{"formula": "Chevrel-phase TmMo6S8", "xc": "r²SCAN", "bulk modulus [GPa]": 98}